DFT results

Crystal & Space group & Case & Functional & Remark & Result \\
\hline
Sn$_{3}$Si$_{4}$C$_{3}$ & R3m & +3% isotropic strain within the (0001) plane & r2SCAN & - & computed band gap E$_{g}$ 0.00 eV \\
magnesium hexafluorotitanate & Fm$\bar{3}$m & - & r2SCAN & - & mean atomic volume 14.2 Å3/atom \\
Zn$_{3}$CdSSe$_{2}$Te & Cm & - & PBEsol & doubtful & low-frequency dielectric constant 10.9 \\
PbCd$_{4}$TeSe$_{4}$ & Cm & - & LDA & - & formation energy -0.42 eV atom⁻¹ \\
Be$_{2}$ScWS$_{3}$O$_{3}$ & P1 & - & r2SCAN & doubtful: a missing or small moment may come from starting with too little spin, or none & N(E) within ~0.2 eV of E$_{F}$ 0.422 states/eV per atom \\
SrBiAsO$_{6}$ & P312 & +1.2% isotropic strain within the (0001) plane & BLYP & - & strain energy E$_{s}$ 2.970 meV per atom; mean in-plane stress (negative in compression) 2.705 GPa \\
Ir6Cu3MgZn2 & Cmm2 & - & r2SCAN & - & mean nearest-neighbour (NN) distance of magnesium for a coordination number of 12 2.715 Å \\
TaVB$_{4}$ (tantalum vanadium boride) & Immm & - & r2SCAN+SOC & - & mean atomic volume 8.5 Å3/atom \\
Ga$_{2}$AlNP$_{2}$ & P3m1 & +1% isotropic strain within the (0001) plane & PBEsol & - & mean atomic volume 17.3 Å3/atom \\
aluminum tantalate & Cmmm & in the GaTaO$_{4}$ lattice & r2SCAN & - & computed direct band gap 2.388 eV \\
VCoSi & F-43m & - & HSE06 & - & computed band gap E$_{g}$ 1.42 eV \\
W$_{2}$V$_{2}$SSe$_{7}$ & P3m1 & in the W$_{2}$Mo$_{2}$SSe$_{7}$ lattice & TASK & - & N(E) within ~0.4 eV of E$_{F}$ 0.139 states/eV per atom; degree of spin polarisation around E$_{F}$ 40.99 %; maximum atom-resolved spin moment 1.335 μ_B \\